DFT results

[PBEsol ΔSCF on r²SCAN+rVV10 geometries] bare θ-TaN(0001), ending in Ta, surface Ta atom (bonded to H and 3 N, and to C of the adsorbate; level with the adsorbate-free surface's top heavy atom) beside reacted SiMe3(NMe2) (split into C4H12NSi (on Ta), CH2 (on Ta) and H (on Ta)), coverage 1.12 per nm² (remark: its lab check passed, but had no case like this; the surface is metastable, as it has a lower form; its calibration, in a metal, may not carry over; other products may be lower): core-level Ta 4f7/2 binding energy (from the Fermi level, calibrated to one measured line) = 22.73 eV
[RPBE ΔSCF on r²SCAN+rVV10 geometries] pristine tantalum (110) substrate, surface Ta atom (bonded to 2 H and 10 Ta, and to 2 C of the adsorbate; 0.2 Å above the adsorbate-free surface's top heavy atom) beside reacted C2H4 (split into C2H2 (on Ta) and 2 × H (on Ta)), adsorbate coverage of 0.81 per nm² (remark: other products may be lower): core-level Ta 4f7/2 binding energy (from the Fermi level, calibrated to one measured line) = 22.34 eV, core-level Ta 4f7/2 binding-energy shift (relative to the substrate's own line) = 0.78 eV